formula; symmetry; case; functional; remark; result
CH3CH2CHC adsorbed on Mo/Si-terminated tetragonal MoSi2(110); -; -; optB88-vdW//rev-vdW-DF2; the same calculation in rev-vdW-DF2 missed its lab check; ΔE_f [CH4(g)/H2(g) reference] 2.52 eV
4H-SiC; -; C interstitial adjacent to vanadium on the Si site, 4H polytype, charge 0, Cs symmetry, local vibrational mode: the 3rd highest of 3, mostly of atoms other than the defect's C, in a phonon gap; DFT (r2SCAN); -; "squared amplitude of the mode's normalized mass-weighted eigenvector on one C atom 1.35 Å from the defect's C 0.47; fractional contribution of a nearby silicon atom to the kinetic energy of the mode (greater of 2 such contributions) 0.11; fraction of the mode's kinetic energy on a nearby Si atom (smaller contribution of 2 such atoms) 0.11; kinetic energy distribution (KED) fraction for the C atom in the defect 0.08; fractional contribution to the mode kinetic energy from a V neighbour 1.86 Å away from the C of the defect 0.06"
alpha-quartz SiO2; P3221; B on Si's site next to Zr on Si's site, charge 0, spin 1/2, about C1 symmetry; r2SCAN on HSE06 geometries; -; "total spin population on the B atoms -0.01 electrons; total spin population on the O atoms 1.01 electrons; total spin population on the Si atoms 0.00 electrons; total spin population on the Zr atoms 0.00 electrons"
Cl replacing Cu at the (211) twin in θ CuAl2; -; solute swapped for a Cu atom 1.3 Å from the plane of the boundary, one per 0.74 nm² of boundary area; DFT (r2SCAN); "not checked against measurements; may depend strongly on the coverage"; segregation energy from its most stable form, off the lattice sites beside an empty Cu site, in bulk CuAl2 (negative if bound) -0.24 eV
In-Ga-Zn oxide (amorphous, 2:1:2 metal atomic ratio); -; "Zn atom (bonded to 4 O; 3.85 Å from the defect) at an O vacancy with one H 3.5 Å away (charge -1; as H on metal; the missing O was bonded to 1 In, 1 Ga and 1 Zn; the metals nearest to the vacant site are Zn at 1.7 Å, In at 1.9 Å, In at 2.4 Å, Zn at 3.3 Å and In at 3.4 Å)"; LAK on r2SCAN geometries; "such values missed their lab check; a learned potential made the glass; it may ionize in a larger cell; metals trap two of the electrons, and in HSE06 such forms are almost never as stable as charge +1"; ⁶⁷Zn C_Q -17.4 MHz
activated complex in the gas-phase protolytic reaction between TiBr4 and PH3 that yields Ti(PH2)Br3 and HBr; -; reaction path with 2S+1 = 1; ωB97X-D3(BJ); -; "magnitude of the imaginary wavenumber 656 cm⁻¹; Hirshfeld partial charge summed over the first reactant's atoms -0.09 e"
Al2O3(0001) (α phase, bare surface); -; "band of the rock of CH3 bonded to Si (the lower in wavenumber of 2 such; one mode per cell) at the reacting site after the step SiMe2(NMe2)2 → SiMe2(NMe2)* + NMe2*, computational cell 1.4 nm² in area"; rev-vdW-DF2; "not checked against measurements; other bonds also changed, which the equation doesn't show; the product may have lower forms"; I_IR per cell (E ⊥ surface) 0.9 km/mol
GaN(10-10), with one F on each top Ga and one H on each top N; -; recoil ejection of F from the surface, kick along the outward normal to the F atom, which has 1 F-Ga bond to the surface and is outermost, 0.99 nm² cell at 0 K; PBEsol on r2SCAN geometries; not checked against measurements; neutral F removal energy at frozen geometry 5.99 eV